Task: estimate the HISS result for Zr incorporated on the Mg sublattice in MgO (net spin 0 μB at charge +2 and 1 μB at charge +1) (remark: the carrier changes its orbital on the way; such barriers missed their lab check, and real ones can be far lower).
Answer: Marcus barrier for conduction-band electron capture by the +2 charge state 0.17 eV

Q: What does harmonic transition-state theory on rev-vdW-DF2 give for the reaction Ir(cyclo[C(CHCH3)CHCHCHCH])(cod)* → Ir(cod)* + cyclo[C(CHCH3)CHCHCHCH]* on Ir(111) (cod: 1,5-cyclooctadiene) (remark: this method missed its lab check on barriers; an adsorbate's ring lies on the surface, and has nearly left its metal)?
A: The lg(k_fwd/s⁻¹) at 200 °C is 9.9, the lg(k_fwd/s⁻¹) at 300 °C is 10.6 and the lg(k_fwd/s⁻¹) at 400 °C is 11.0.

Q: What does PBEsol on HSE06 geometries give for Ru on Ge's site in diamond-cubic Ge [Fd-3m] (at the measured lattice, charge -1, spin 1/2, about C3v symmetry, nucleus: Ru with 4 Ge at 2.34 to 2.37 Å, part of the defect and with the most spin) (remark: sensitive to the k-mesh)?
A: The net spin within the atom's Voronoi cell is 0.191 electrons.

Task: estimate the r2SCAN result for bcc Mo Σ5 (210)[001] symmetrical tilt grain boundary with Fe impurity (one solute atom per 0.89 nm²) (remark: this method missed its lab check).
Answer: impurity segregation energy from substitutional solution in bulk molybdenum, energetically most favourable site (negative if bound) -0.61 eV